First-principles data

HfZrO4 (hafnium zirconate) (Pc, No. 7), N_O–Sr_Hf pair, polar orthorhombic phase, Hf and Zr in alternate (001) planes, charge -1, at a 4-fold site of O, C1 symmetry by PBEsol at r²SCAN's lattice → bond length N-O (at the defect) 1.508 Å
monoclinic zirconium oxide, Ga_Zr–N_O pair, charge +3, at a 3-fold site of O, C1 symmetry by DFT (r2SCAN) → bond length N-O (the shortest at the defect) 1.299 Å, net spin moment 1 μB